interstitial B in amorphous NbN (relaxed from the largest voids, mean over sites) was studied in PBEsol on r2SCAN geometries (remark: not checked against measurements; a learned potential made the glass), where its dissolution energy relative to bulk B equals 0.14 eV.

Within PW6B95-D3(BJ)//ωB97X-D3(BJ) (ωB97X-V for some structures), the reactant adduct in the vapor-phase ligand-exchange step WHCl4 + BH3 → WH2Cl3 + BH2Cl (doublet) (remark: not checked against measurements; strong spin-orbit coupling is left out) is found to have an enthalpy relative to the separated reactants at 298 K of -116.3 kJ/mol.

A defect pair of Na in an interstitial position and a Sn dopant on a Si site in α-quartz SiO2 (space group P3221) (charge 0, spin 1/2, about C1 symmetry, nucleus: O with 1 Si at 1.59 Å, 1 Sn at 2.03 Å and 1 Na at 2.34 Å, 2.03 Å from the atom with the most spin) was studied in hybrid DFT (HSE06), where its smallest-magnitude principal value of the ¹⁷O hyperfine tensor equals -9.88 MHz, its principal component of A(¹⁷O) with the second-largest magnitude equals -10.0 MHz, its principal component of A(¹⁷O) with the largest absolute value equals -20.7 MHz and its core spin-polarisation contribution to A_iso(¹⁷O) equals 2.36 MHz.

A defect pair of the Ga vacancy and a Si dopant on a Ga site in GaN (net spin 1 μB at charge -1 and 0 μB at charge -2) was studied in hybrid DFT (HSE06) (remark: such values missed their lab check), where its relaxation energy in charge state -1, from the equilibrium geometry of charge state -2 equals 0.56 eV, its Huang–Rhys factor in charge state -1, starting from the geometry of charge state -2 equals 13, its effective harmonic phonon energy of the q = -1 potential energy curve in the -1/-2 configuration coordinate diagram equals 37 meV, its relaxation energy in charge state -2, from the equilibrium geometry of charge state -1 equals 0.66 eV, its Huang–Rhys factor in charge state -2, starting from the geometry of charge state -1 equals 14 and its effective harmonic phonon energy of the q = -2 potential energy curve in the -1/-2 configuration coordinate diagram equals 40 meV.

An O atom (bonded to 3 Ga; 3.05 Å from the defect) at an O vacancy (charge 0; the missing O was bonded to 3 Ga; nearest metals Ga at 1.7 Å, Ga at 2.2 Å, Ga at 2.2 Å, Ga at 3.4 Å and Ga at 3.5 Å) in amorphous In-Ga oxide (In:Ga = 1:5) was studied in HSE06 on r2SCAN geometries (remark: such values missed their lab check; a learned potential made the glass; includes a lasting rearrangement of the glass), where its oxygen-17 quadrupolar coupling C_Q equals 5.18 MHz.

Within RPBE, P diffusion along the fcc-Ir (001) Σ5 twist grain boundary (remark: the same calculation in r2SCAN missed its lab check) is found to have an E_seg relative to the most stable bulk Ir site (negative = bound) of -1.45 eV.

Within r2SCAN + Landauer transport, W_Al at the Σ11 (113)[1-10] STGB in L1₂ Al3Sc (0.9 solute atoms per nm²) (remark: this method missed its lab check on pure metals' clean boundaries; may not be converged) is found to have an increase in resistance-area product over the clean boundary of -0.080 fΩ m², a specific resistance of 1.66 fΩ m², a ⟨R⟩, average electron reflection probability of 48.7 % and a Landauer conductance per unit cross-sectional area of 0.2931 ×10¹⁵ S/m².

Within HSE06+D3(BJ), S on O's site near the interface of amorphous HfO2 on monolayer WS2 (1.3 Å into the amorphous HfO2 from interface 1, at a site bonded to 3 Hf, Fermi level at the VBM of monolayer WS2, against orthorhombic S8 and O2 molecules) (remark: one site in one model; includes a wider rearrangement of the stack; not checked against measurements) is found to have a ΔH_f (q = +2) of 1.12 eV.

Within rev-vdW-DF2, the band of the In-N stretch of N bonded to two C and In (mixed with the skeletal bend at N bonded to two C and In; one mode per cell) at the reacting site after the step SiMe3(NMe2) → SiMe3* + NMe2* on bare InAs(110) (1.6 nm² cell) (remark: the product may have lower forms) is found to have a bond length averaged over the stretching bonds of 2.106 Å.

an MFM capacitor at V = 0 (film: Pca21 ZrO2 (001), both electrodes: W (110)) (8 cation planes thick, bcc W strained to fit the film, abrupt single-domain model, polarization counted from cubic fluorite, with 1/2 O added and 1/2 H added for each outermost cation at its top interface, polarized away from the top interface) was studied in RPBE on r2SCAN+rVV10 geometries (remark: not checked against measurements), where its out-of-plane electric field in the film (negative when opposite to the polarization) equals 2.6 MV/cm.

aqueous Si-Ge scission with HF2⁻ as the etching species (Si(GeH3)(OH)2-GeH3 cluster for SiGe) (1 further explicit water, etchant at 1 mol/L, associative path) was studied in LC-ωPBE-D3(BJ)/SMD//B3LYP-D4 (remark: this method missed its lab check; with so few waters the separated reactants lie too high, so the etchant seems too reactive), where its Gibbs energy ΔG of the post-reactive complex relative to the reactants at infinite separation (25 °C) equals -74.4 kJ/mol.

gaseous SnH2(OH) (name: dihydrido(hydroxo)tin) was studied in binary-encounter-Bethe (BEB) theory on G0W0 levels//ωB97X-D3(BJ) (remark: not checked against measurements), where its rate coefficient for ionization by electron impact (Maxwell–Boltzmann distribution, k_BT_e = 2 eV) equals 3e-16 m³/s, its rate coefficient for ionization by electron impact (Maxwell–Boltzmann distribution, k_BT_e = 3 eV) equals 2e-15 m³/s, its rate coefficient for ionization by electron impact (Maxwell–Boltzmann distribution, k_BT_e = 5 eV) equals 1.2e-14 m³/s and its rate coefficient for ionization by electron impact (Maxwell–Boltzmann distribution, k_BT_e = 10 eV) equals 5.5e-14 m³/s.

Within DFT (r2SCAN), a regular O atom near the interface of Al2O3 on cation-terminated In0.5Ga0.5As(001) (1.0 Å into the amorphous Al2O3 from interface 1, the upper cation-terminated (001) face of In0.5Ga0.5As against Al2O3, total charge +1, reaction: H in a bond of the channel → H on the interface's O) (remark: one path at one site in one model; only H's modes are counted, with one too many at the saddle; not checked against measurements) is found to have a ZPE correction to the forward barrier (H) of -0.053 eV, a zero-point energy of the transition state minus that of the reactant state, with deuterium of -0.037 eV, a zero-point shift of the backward barrier, protium of -0.178 eV, a ZPE correction to the reverse activation energy (D) of -0.126 eV, a ΔZPE of reaction for H of 0.126 eV and a reaction ZPE change, products minus reactants, with D of 0.089 eV.

B on N's site next to C on N's site in h-BN (space group P63/mmc) (at the measured lattice, charge 0, spin 1/2, about C1 symmetry, nucleus: B with 2 N at 1.44 to 1.48 Å and 1 B at 1.76 Å, 1.76 Å from the atom with the most spin) was studied in hybrid DFT (HSE06) (remark: in a test radical the isotropic part was over 25% off the all-electron value), where its isotropic ¹¹B hyperfine coupling constant equals 37.0 MHz and its axial part b of the boron-11 hyperfine tensor (where A∥ = a + 2b) equals 9.30 MHz.

Within DFT (PBEsol), the band of the bend of SiH bonded to Ge and two Si (2 modes per cell) beside the reacting site before the step Si2H6(g) → Si2H5* + H* (at two bonded surface atoms (bare Ge and bare Ge)) on otherwise H-covered Si(110) (1.3 nm² cell) (remark: not checked against measurements) is found to have an infrared intensity per cell for polarization perpendicular to the surface of 0.9 km/mol.

One I atom captured by the Ir monovacancy in IrO2 (space group P42/mnm) (I next to 6 O) was studied in DFT (r2SCAN), where its shortest I-O interatomic distance equals 2.01 Å and its d(I–V_Ir) with the vacancy at the nearest ideal Ir site equals 0.00 Å.

beryllium and zirconium co-doped AlN, hexagonal BN-like polymorph with planarity enforced, 16.7% and 16.7% of cation sites respectively (stress-free, one quasi-random Al32Be8Zr8N48 cell) was studied in DFT (r2SCAN) (remark: not checked against measurements), where its lattice parameter a equals 3.313 Å and its c lattice parameter equals 4.361 Å.

Hf on Y's site next to N on O's site in cubic Y2O3 (space group Ia-3) (charge -1, spin 1/2, on the Y site with 6 O at a mean 2.28 Å, about C1 symmetry, nucleus: N with 1 Hf at 2.03 Å and 3 Y at 2.31 to 2.34 Å, part of the defect, 5.4 Å from the atom with the most spin) was studied in r2SCAN on HSE06 geometries, where its N↑ − N↓ in the atom's Voronoi cell equals 0.000 electrons.

Within rev-vdW-DF2, subsurface N_i below the stepped Ru(10-15) surface (the most weakly bound atom of an adsorbed layer of 4.9 N atoms/nm² (5 per cell), with the others left on the surface, most stable site 2.15 to 4.3 Å deep) is found to have a lowest of the three vibrational frequencies of N (host atoms fixed) of 644 cm-1, a median of the three nitrogen vibration frequencies in the rigid-lattice approximation of 650 cm-1 and a largest of the three nitrogen vibration frequencies in the rigid-lattice approximation of 778 cm-1.

The band of the Ti-Cl stretch of Cl bonded to Mo and Ti (one mode per cell) at the reacting site before the step TiCl3* → TiCl2* + Cl* (earlier: TiCl4 dissociates at its bond to Cl) on adsorbate-free Mo(110) (1.1 nm² cell) was studied in rev-vdW-DF2, where its bond length averaged over the stretching bonds equals 2.326 Å.

Within r2SCAN with a full core hole, an O atom (neighbours In at 2.10 Å (which has 4 O), In at 2.11 Å (5 O), In at 2.17 Å (5 O); 1.89 Å from the defect) at an O vacancy (charge +2; the missing O was bonded to 2 In and 1 Zn; nearest metals In at 2.4 Å, Zn at 2.6 Å, In at 2.8 Å, In at 3.0 Å and In at 3.1 Å) in amorphous indium zinc oxide with an atomic In:Zn ratio of 2:1 (1 eV broadening, energy scale calibrated to ZnO's measured peak) (remark: not checked against measurements; a learned potential made the glass) is found to have an O K-edge absorption cross section at the 1st of 3 peaks of 1.28 Mb, a peak absorption cross section at the oxygen K edge (2nd peak out of 3) of 0.65 Mb and an O K-edge XAS peak height (absolute cross section, 3rd of 3 peaks) of 0.51 Mb.

the gas-phase dissociative ionization e⁻ + MoCpF2 → MoCpF + F⁺ + 2 e⁻ was studied in CCSD(T)//ωB97X-D3(BJ) (remark: not checked against measurements; a ground state's spin is unsure), where its 0 K thermochemical limit for the reaction equals 22.07 eV.

one N2 molecule on unsupported graphene containing a single-hexagon pore of six vacant sites (in its physisorption well) was studied in HSE06-D3(BJ) on r2SCAN+rVV10 geometries (remark: the molecule can also react with the sheet), where its size of the largest atomic magnetic moment antiparallel to the main moment, integrated over its PAW sphere equals 0.58 Bohr magnetons and its magnitude of the largest atomic moment in its PAW sphere equals 0.58 Bohr magnetons.

Within PBEsol on r2SCAN geometries, interstitial La in amorphous Ti35Al15N50 (relaxed from the largest voids, mean over sites) (remark: not checked against measurements; a learned potential made the glass; an estimate, as the glass settled further at some sites) is found to have a dissolution energy relative to bulk La of -0.70 eV.